Computed values

Compound & Theory & Remark & Result \\
\hline
I4/mmm BaO2(001) on R-3m NaRhO2(10-14) & r2SCAN+rVV10 & - & ideal work of separation (W$_{sep}$) 0.80 J/m^2; shortest nearest-neighbor distance across the interface 2.08 angstrom; potential step due to the interface dipole -0.58 eV \\
InOF(011)/ThSiO$_4$(100) heterointerface & r2SCAN+rVV10 with HSE06 band edges & - & valence-band edge of the film above that of the substrate 0.27 eV; conduction-band edge of the film above that of the substrate -3.39 eV \\
Fm-3m LuS(100) on Cmcm Al2TiO5(010) & r2SCAN+rVV10 with HSE06 band edges & this method failed a lab check: a barrier's change between two metals on one substrate & electron injection barrier 0.49 eV; hole injection barrier 4.24 eV \\
In(101) on scheelite-structured SrMoO$_4$(001) & r2SCAN+rVV10 & - & interfacial distance 2.73 angstrom \\
film of La$_2$Hf$_2$O$_7$(110) on Ag(111) & r2SCAN+rVV10 & this method missed its lab check & out-of-plane high-frequency dielectric constant of the film 4.33 \\
In$_{0.3125}$Al$_{0.6875}$N/In$_{0.25}$Ga$_{0.75}$N interface (substrate: In$_{0.375}$Ga$_{0.625}$N(0001)) & HSE06 + spin-orbit coupling & this method failed a lab check: barrier for holes & valence-band edge of the first layer above that of the second layer -0.228 eV \\
ZrN(100)/BeSe(100) stack & r2SCAN+rVV10 with HSE06 band edges & this method failed a lab check: a barrier's change between two metals on one substrate & electron injection barrier 1.29 eV; hole injection barrier 2.04 eV \\
Si$_{0.09375}$Ge$_{0.875}$Sn$_{0.03125}$/Ge interface (substrate: Ge(001)) & HSE06 + spin-orbit coupling & - & conduction-band edge of the second layer above that of the first layer 0.009 eV; valence-band edge of the first layer above that of the second layer -0.025 eV; calculated band gap E$_g$ of the first layer 0.732 eV; calculated band gap E$_g$ of the second layer 0.716 eV \\
F-43m CdSe(110) on I-42d AgAlTe2(110), fit 3 & r2SCAN+rVV10 with dielectric-dependent hybrid r2SCAN band edges & this method missed its lab check & valence-band edge of the film above that of the substrate -0.81 eV; conduction-band edge of the film above that of the substrate -1.34 eV \\
Ti$_3$AlC(110)/CdSiAs$_2$(101) stack & r2SCAN+rVV10 with HSE06 band edges & this method failed a lab check: a barrier's change between two metals on one substrate & electron injection barrier 0.79 eV; hole injection barrier 0.66 eV \\
film of SnO(001) on SrAgP(10-10) & r2SCAN+rVV10 & - & ideal work of separation (W$_{sep}$) 0.44 J/m^2; shortest nearest-neighbor distance across the interface 2.62 angstrom; potential step due to the interface dipole 0.07 eV \\
IrTe$_2$/Ga$_2$AsSb(110) stack & r2SCAN with HSE06 band edges & this method failed its lab check & electron injection barrier 0.25 eV; hole injection barrier 0.16 eV \\